Calculated properties

At the PBEsol+U+D3(BJ) level, a (1 1 1) slab of cesium neptunium bromide (Cs2NpBr6) (Fm-3m) (19.0 Å thick film) (remark: doubtful) shows a work function φ of 5.85 eV. At the r²SCAN+rVV10 level, a (1 0 0) slab of lanthanum cobalt antimonide (LaCoSb2) (P4/nmm) (10.9 Å thick film) shows a work function φ of 4.02 eV. At the HISS level, TaIr intermetallic (Pmma) shows an electronic DOS in a window of about ±0.4 eV centered on the Fermi energy of 0.592 states/eV per atom. At the r2SCAN level, a neutral vacancy on the Fr sublattice in FrHClBr (Pm) (32 atoms per supercell) shows an avg. 1NN radial relaxation around the defect (+ outward, − inward) of 0.062 Å and a maximum atomic displacement in the host lattice of 0.207 Å. At the HSE06 level, a neutral S vacancy (site 1 of 2) in Pb3SnS2Se2 (Pmm2) (32-atom cell, from the pure elements) (remark: doubtful: it includes the strain energy of another functional's geometry) shows a defect formation enthalpy ΔHf of 2.06 eV. According to PBEsol, MgMnBi2S4Cl2 (C2/m) (remark: not the ground state) has an average volume per atom of 21.8 Å3/atom. At the HSE06 level, a (0 0 1) slab of Au5Ag6Cu intermetallic (Immm) (6.0 Å thick film) (remark: doubtful: it includes the strain energy of another functional's geometry) shows a surface energy of 0.90 J/m^2. According to HSE06, the (010) surface of Hf2NiSi2 (C2/m) (7.7 Å film) has an electronic DOS in a window of about ±0.2 eV centered on the Fermi energy of 0.432 states/eV per atom. According to AM05, SrAgAuSnS4 (C2) has an effective mass of electrons of 0.39 mₑ. At the SevenNet-l3i5 (machine-learned potential) level, the (11-20) surface of Pt2SnBi (P-6m2) (6.4 Å film) shows a surface energy of 0.58 J/m^2. According to r2SCAN, MoAl5 intermetallic (P6_322) has an electronic DOS in a window of about ±0.4 eV centered on the Fermi energy of 0.175 states/eV per atom. At the HSE06 level, BaAu2Sn intermetallic (R-3m) shows a computed Eg of 0.00 eV. According to r²SCAN+SOC, Pd3Ag2Sn intermetallic (Cmmm) has an electronic DOS in a window of about ±0.2 eV centered on the Fermi energy of 0.251 states/eV per atom. According to PBEsol, a (0 1 0) slab of tantalum rhodium germanide (TaRhGe) (Pnma) (7.7 Å thick film) has a work function φ of 4.75 eV. According to WC, Ni3Pt intermetallic (P6_3/mmc) has an electronic DOS in a window of about ±0.4 eV centered on the Fermi energy of 1.645 states/eV per atom, an electron spin polarization in an energy window around EF of -57.86 % and a maximum site-projected spin moment of 0.713 μB. According to HSE06, BaSr3Si8 (P-3m1) (remark: doubtful: it includes the strain energy of another functional's geometry) has a mixing enthalpy with respect to P-3m1 BaSi2 and P-3m1 SrSi2 of 2.152 meV per atom. According to PBEsol, a neutral vacancy on the S sublattice (site 3 of 3) in TiSn3S4Te4 (Cm) (pure-element reservoirs, 24-atom supercell) (remark: doubtful: the cell, or its vacuum, may be too small for this result) has a defect formation enthalpy ΔHf of 0.36 eV. According to HSE06, a neutral Ti-on-Zr antisite (site 1 of 2) in Ti2Zr2MoC5 (R3m) (40-atom cell) has an electronic DOS in a window of about ±0.4 eV centered on the Fermi energy of 0.171 states/eV per atom. At the PET-MAD-S 1.6 (machine-learned potential) level, Zr4SiC2 (Cmcm) shows a shear modulus (VRH average) of 102.9 GPa, an isotropic Young's modulus in the Voigt–Reuss–Hill (VRH) scheme of 250.4 GPa, a ν (Hill average) of 0.217, a polycrystalline longitudinal sound velocity of 6.820 km/s, a transverse sound velocity vt of the polycrystalline aggregate of 4.101 km/s and a Debye characteristic temperature from elastic data of 534.0 K. According to HSE06+D3(BJ), WReSSe3 (Pmn21) (remark: doubtful: it includes the strain energy of another functional's geometry) has an E_f of -0.44 eV per atom. According to PBEsol, a neutral O interstitial in Ag5Pb2O6 (P-31m) (39-atom cell) has an electronic DOS in a window of about ±0.4 eV centered on the Fermi energy of 0.223 states/eV per atom. According to LAK, the (110) surface of LiAlSe2 (I-42d) (10.3 Å film) has an IP of 6.43 eV. According to HSE12s, a (10-11) slab of platinum gallium silicide (Pt6Ga8Si) (R-3) (11.7 Å thick film) has an electronic DOS in a window of about ±0.2 eV centered on the Fermi energy of 0.240 states/eV per atom. According to r2SCAN, a (0 1 0) slab of magnesium cadmium zinc selenide (Mg2CdZnSe4) (Cm) (4.2 Å thick film) has a surface energy of 0.37 J/m^2. At the PBEsol level, neutral antisite Cu on the Ti sublattice (8-fold site) in Ti3Co4Cu intermetallic (R-3m) (pure-element reservoirs, 32-atom supercell) shows a defect formation enthalpy ΔHf of 1.02 eV. At the N12 level, lithium manganese copper oxide (Li14MnCuO9) (P3) (remark: doubtful: it includes the strain energy of another functional's geometry) shows an E_f of -1.58 eV per atom. According to r²SCAN+D3(BJ), a substitutional Cl impurity at the O site in H3OBr (R3m) (sublattice concentration 1/9) has an a-axis length of 5.123 Å, a mean dopant–neighbour distance over the 3 closest atoms of 1.752 Å and a relative change in volume per atom of 9.082 %. According to HSE12s, a (1 0 1) slab of rubidium manganese phosphide (RbMnP) (P4/nmm) (14.5 Å thick film) (remark: doubtful) has a work function φ of 3.01 eV. According to AM05, a slab model of the (100) surface of Ca2Cu2Ga intermetallic (about 8 Å thick, with magnesium in place of the outermost calcium) has a computed Eg of 0.00 eV. At the SOGGA level, scandium gallium aluminum nitride (ScGa3Al3N7) (R3m) shows an E_f of -0.93 eV per atom. At the HSEsol level, BaMg2AgSi (I4mm) shows a computed Eg of 0.00 eV. At the PBEsol level, a substitutional In impurity at the Ta site in tantalum oxide (Ta2O5) (Pmmn) (25% In-doped) (remark: doubtful: the moment doesn't fit the electron count, so bands are partly filled on this k-mesh) shows a net μ_spin per cell of 1.48 μB and a maximum site-projected spin moment of 0.729 μB.